Calculated properties

Formula & System & Method & Remark & Increase in infrared intensity per cell (equivalent single line of the same height) [km/mol] \\
\hline
clean Ge(001)-2×1 & gain peak (mostly the Ge-H stretch of GeH bonded to B and two Ge) in the infrared difference spectrum (after less before, reacting groups only, field normal to the surface, 20 cm-1 line width) of the step BH3(g) → BH2* + H* (at the two atoms of one dimer (bare Ge and bare Ge)), 2.6 nm² cell & r²SCAN+rVV10 & not checked against measurements; other bonds also changed, which the equation doesn't show; the product may have lower forms & 14 \\
OH-terminated amorphous SiO2 (4.1 OH nm⁻²) & gain peak (mostly the O-H stretch of OH bonded to Si) in the infrared difference spectrum (after less before, reacting groups only, field normal to the surface, 20 cm-1 line width) of the step O-H* + O-HfI3* → (O)2HfI2* + HI (earlier: HfI4 binds at O-H and loses I as HI), cell area 1.5 nm² & r²SCAN+rVV10 & not checked against measurements; one small patch, and a learned potential made the glass; the product may have lower forms & 14 \\
amorphous Si3N4 surface carrying 4.3 × 10¹⁴ NH2/cm² and 4.3 × 10¹⁴ NH/cm² & gain peak (mostly the antisymmetric deformation of CH3 bonded to Si) in the infrared difference spectrum (after less before, reacting groups only, field normal to the surface, 20 cm-1 line width) of the step N-H* + SiMe3(NMe2) → N-SiMe3* + HNMe2, cell area 1.2 nm² & r²SCAN+rVV10 & not checked against measurements; one small patch, and a learned potential made the glass; the product may have lower forms & 3.5 \\